Simulation summary

DFT (r2SCAN) predicts that a V_O–2H complex near the o-Hf0.5Zr0.5O2(100)/a-SiO2 interface (1.8 Å into the orthorhombic Hf0.5Zr0.5O2 from interface 1) (remark: one site in one model; the same calculation in HSE06 missed its lab check) has a transition level above valence band of orthorhombic Hf0.5Zr0.5O2 (0/-1) of 4.35 eV, a transition level above valence band of orthorhombic Hf0.5Zr0.5O2 (0/-2) of 4.34 eV and a transition level above valence band of orthorhombic Hf0.5Zr0.5O2 (-1/-2) of 4.34 eV.